First-principles data

## tetragonal Zn3AuPd2 [P4/mmm, No. 123], biaxial ε_∥ = +1%, (001) plane
r2SCAN results
lattice strain perpendicular to the (001) planes: -1.543 %

## tetragonal MnTi4 [I4/m, No. 87]
r2SCAN results
ρ: 5.248 g/cm^3
average distance from each atom to its closest neighbor: 2.542 angstrom
a-axis length: 7.182 angstrom
cell length c: 3.023 angstrom
average nearest-neighbor distance at the 8-coordinate Mn site: 2.542 angstrom

## trigonal VWS3Se [P3m1, No. 156], biaxial ε_∥ = +1.5%, (0001) plane
HSE06+D3(BJ) results
V/N: 17.4 A^3/atom

## monoclinic MgAs2O6 [C2/m, No. 12]
r2SCAN results
remark: without LO-TO splitting
highest phonon wavenumber at q = 0 (without LO–TO splitting): 969 cm⁻¹

## AgBiSCl2 [Cmcm]
PBEsol results
Debye temperature from elastic constants: 203.0 K

## orthorhombic BiAl2SbO8 [Cmmm, No. 65]
MGGAC results
directional harmonic mean hole mass ⟨1/m_h*⟩⁻¹: 1.347 m₀

## cubic SiCl4 [I-43m, No. 217]
HSE06+BSE results
binding energy E_bind of the lowest momentum-direct exciton: 3.083 eV
E_opt (first bright exciton): 5.439 eV
real part of the complex refractive index at 589 nm with excitonic effects: 1.619

## TiRu2RhAl2 [Cmmm]
PBEsol results
Debye temperature from elastic constants: 512.0 K

## orthorhombic Ga5NAs4 [Imm2, No. 44]
r2SCAN results
heat of formation: -0.35 eV per atom

## trigonal In3Sb2 [P-3m1, No. 164]
r²SCAN+SOC results
V/N: 31.0 A^3/atom

## triclinic Al9NiTi2 [P-1, No. 2]
PET-OMat-S (machine-learned potential) results
remark: doubtful: the cell and its end members may not have kept one structure
ΔE_mix vs. C2/m NiAl3 and C2/m TiAl3: 90.35 meV per atom

## trigonal La2SSeH2 [P-3m1, No. 164]
vdW-DF3-opt2 results
calculated minimum direct energy gap: 2.135 eV